Simulation summary

compound  space group  theory  result
TlBiHf₂O₆  #26  DFT (r2SCAN)  volume 14.3 Å³ per atom
C₂HN₃  #36  the RPA on formation and cohesion (on PBE's orbitals)  cohesive energy by the RPA 4.80 eV per atom; formation energy by the RPA 0.33 eV per atom
SFWO  #14  r2SCAN+U  formation energy -2.68 eV per atom
CsMnHfAsS₂  #63  r2SCAN+rVV10  density 5.49 g/cm³; energy above competing phases 45 meV/atom; cohesive energy 4.67 eV/atom